compound  symmetry  method  theoretical lowest direct bandgap [eV]
In₆S₂OSe₆  Imm2  HSE06  2.063
BaSrBi4O8  Cm  r2SCAN  3.061
In₂CN₂O₂  P6₃/mmc  evGW@r2SCAN  3.872
Y3Sc3B2N8  R3m  HISS+SOC  2.187